Calculated properties

| compound | space group | case | theory | result |
|---|---|---|---|---|
| LiGaO2 | Pna21 | neutral O vacancy | HSE06 | vacancy-induced change in total magnetic moment 0.00 Bohr magnetons |
| InVTe2O8 | P21/c | scheme: MBD-FI, parts: layers | HSE06+MBD-FI (on r²SCAN+U+rVV10's structures) | exfoliation energy E_exf from HSE06 with the MBD-FI dispersion correction 24.5 meV/Å^2 |